Computed values

We ran r²SCAN on HSE06 geometries on vanadium incorporated on the Si sublattice paired with F at an interstitial site in 4H-SiC (4H polytype, charge -1, spin 1/2, on the hexagonal site of Si, about Cs symmetry, nucleus: F with 2 Si at 1.87 to 1.88 Å and 1 V at 1.89 Å, part of the defect, 1.89 Å from the atom with the most spin) and found that its atomic spin population (Voronoi partitioning) is 0.013 electrons.
When the Lu–W complex (LuHf–WHf) in monoclinic HfO2 (space group No. 14) (charge 0, spin 1/2, about C1 symmetry, nucleus: W with 7 O at 1.92 to 2.22 Å, part of the defect and with the most spin) is calculated with DD-PBE0 on HSE06 geometries, the atomic spin population (Voronoi partitioning) is 0.753 electrons.